At the DFT (PBEsol) level, the band of the Si-O stretch of OH bonded to Si (mixed with the motion of the slab's own bonds; the higher in wavenumber of 2 such; one mode per cell) at the reacting site after the step Ge-O-H* + HfCl4 → Ge-O-HfCl3* + HCl (earlier: GeCl4 binds at O-H and loses Cl as HCl, then H2O replaces the grafted group's Cl with OH, releasing HCl (three times)) on SiO2(101) (α-cristobalite, 4.9 single silanols/nm²) (1.6 nm² surface cell) (remark: not checked against measurements; the product may have lower forms) shows an infrared intensity (per cell, field normal to the surface) of 4.4 km/mol.